Simulation summary

[r²SCAN+rVV10] wurtzite-derived zinc silicon nitride, substitutional Mo on the Si site (Mo_Si), 1 in 8: net spin moment of the cell = 2 μB, largest spin moment on one atom = 0.928 μB
[GGA-PBEsol] hexagonal tungsten silicide in P6_222, substitutional Gd on the W site (Gd_W), 1 in 9 (remark: doubtful): net spin moment of the cell = 7.067 μB, largest spin moment on one atom = 6.841 μB
[PBEsol+SOC] scandium orthovanadate in C2/c, substitutional Ti on the Sc site (Ti_Sc), 1 in 4: net spin moment of the cell = 0.954 μB, largest spin moment on one atom = 0.737 μB, largest orbital moment on one atom, in size = 0.006 μB
[r²SCAN] fluorite ceric oxide, neutral N at an interstitial site (N_i), 24-atom cell: net spin moment of the cell = 1 μB, largest spin moment on one atom = 0.220 μB